Computed values

formula	symmetry	case	method	remark	result
CoAuAgSn2(11-20) slab	P3m1	4.3 Å film	PBEsol	-	N(E) within ~0.2 eV of EF 0.599 states/eV per atom; largest on-site spin moment 0.138 μ_B
LaPdPb	P-62m	-	r2SCAN+rVV10	-	N(E) within ~0.2 eV of EF 0.318 states/eV per atom
MnFe	P-3m1	-	PBEsol+SOC	-	N(E) within ~0.2 eV of EF 1.200 states/eV per atom
NiAgAl3(11-20) slab	R3m	5.7 Å film	BEEF-vdW	-	N(E) within ~0.2 eV of EF 0.635 states/eV per atom
Mg2Pd4AuBi(11-20) slab	R-3m	4.5 Å film	HSE06	-	N(E) within ~0.2 eV of EF 0.361 states/eV per atom
CrPdAs(001) slab	Pnma	11.3 Å film	HSE06	-	N(E) within ~0.2 eV of EF 0.307 states/eV per atom; DOS spin polarization near EF 18.87 %
RhCo3Pt	-	(11-20) film, about 8 Å thick, with Ir for the outermost Rh	BEEF-vdW	-	N(E) within ~0.2 eV of EF 1.239 states/eV per atom; DOS spin polarization near EF -35.46 %; largest on-site spin moment 1.939 μ_B
Nb4VMn5	P4/mmm	(110) surface, 4.2 Å film	WC	doubtful	N(E) within ~0.2 eV of EF 1.224 states/eV per atom; DOS spin polarization near EF -29.52 %; largest on-site spin moment 2.220 μ_B
Co2AgSn4	R-3m	(0001) surface, 9.0 Å film	r²SCAN	doubtful	N(E) within ~0.2 eV of EF 0.590 states/eV per atom
double perovskite Ca2FeReO6(010) slab	-	11.1 Å film	vdW-DF2	doubtful	N(E) within ~0.2 eV of EF 0.290 states/eV per atom; DOS spin polarization near EF -73.10 %; largest on-site spin moment 3.356 μ_B
YPt4Ge(001) slab	Pmma	6.8 Å film	PBEsol	doubtful	N(E) within ~0.2 eV of EF 0.472 states/eV per atom
Ag2In3(100) slab	C2/m	13.5 Å film	PBEsol	-	N(E) within ~0.2 eV of EF 0.389 states/eV per atom
Ni2AuIn4	-	(10-11) slab, about 7 Å thick (on the ordered crystal's own axes), with Ag for the outermost In	SOGGA	-	N(E) within ~0.2 eV of EF 0.548 states/eV per atom
PdNb2S4Se2	C2/m	free-standing 2D crystal, 2 layers	HSE06+D3(BJ)	-	N(E) within ~0.2 eV of EF 0.141 states/eV per atom
Sc6AgTe2(10-10) slab	P-62m	20.2 Å film	rev-vdW-DF2	-	N(E) within ~0.2 eV of EF 1.281 states/eV per atom
Fe4Pd4Ni5	-	(100) slab, about 9 Å thick (on the ordered crystal's own axes), with Mn for the outermost Fe	PBEsol	-	N(E) within ~0.2 eV of EF 0.865 states/eV per atom; DOS spin polarization near EF -58.53 %; largest on-site spin moment 3.879 μ_B
SnGe3	Imm2	(010) surface, 13.7 Å film, hydrogen-capped	LDA	-	N(E) within ~0.2 eV of EF 0.023 states/eV per atom; surface formation energy with respect to the bulk and H2 molecules 0.172 J m⁻²
NiCu4	-	(110) slab, about 8 Å thick ({210} on the underlying cubic axes)	r²SCAN	-	N(E) within ~0.2 eV of EF 0.469 states/eV per atom
HfPdSi2	Pmc21	-	LDA	-	N(E) within ~0.2 eV of EF 0.498 states/eV per atom
Ta4W3Mo4(110) slab	C2/m	8.9 Å film	HSE06	-	N(E) within ~0.2 eV of EF 0.623 states/eV per atom
TiNi5	Cmmm	(010) surface, 15.8 Å film	r²SCAN	-	N(E) within ~0.2 eV of EF 1.048 states/eV per atom
Ca2MgRh2	P4/mbm	-	PBEsol	-	N(E) within ~0.2 eV of EF 0.352 states/eV per atom; Hill shear modulus 30.76 GPa; Young's modulus (Voigt–Reuss–Hill average) 80.04 GPa; c11 103.1 GPa; c12 60.45 GPa; c13 43.52 GPa
Pt4Cu(10-11) slab	R-3m	4.7 Å film	PBEsol	doubtful: the cells may differ in a second way, such as a distortion that only some of them made, so their differences needn't come from the stated change	N(E) within ~0.2 eV of EF 1.323 states/eV per atom
Nb8Fe	Fmmm	(001) surface, 6.8 Å film	N12	-	N(E) within ~0.2 eV of EF 1.272 states/eV per atom; DOS spin polarization near EF 6.28 %; largest on-site spin moment 1.313 μ_B
Zr3VIn2C2(11-20) slab	P3m1	8.1 Å film	HSE06	-	N(E) within ~0.2 eV of EF 0.409 states/eV per atom
SbSe2	P-3m1	sheet, 1 layer	vdW-DF2	-	N(E) within ~0.2 eV of EF 0.840 states/eV per atom
Ba2SrGe6(100) slab	Immm	9.3 Å film	GAM	-	N(E) within ~0.2 eV of EF 0.386 states/eV per atom
Zr2TiPdTe8	Pm	free-standing 2D crystal, 1 layer	r²SCAN	-	N(E) within ~0.2 eV of EF 0.279 states/eV per atom
Mg2NiAg	P4/mmm	-	r²SCAN	-	N(E) within ~0.2 eV of EF 0.451 states/eV per atom; ⟨vF⟩ 6.464 10⁵ m/s
LaNi2Ga	P63/mmc	-	HSEsol	-	N(E) within ~0.2 eV of EF 0.570 states/eV per atom
PtPd4Cu4	I4/mmm	-	r2SCAN+rVV10	-	N(E) within ~0.2 eV of EF 0.695 states/eV per atom
SrPt2CuGa	I-4m2	(100) surface, 8.3 Å film	PBEsol	-	N(E) within ~0.2 eV of EF 0.493 states/eV per atom